Calculated properties

1. α-zirconium, biaxially strained by +3% in the (10-10) plane: PBE lowest Γ-point phonon frequency excluding acoustic modes (imaginary reported as negative) 68.29 cm-1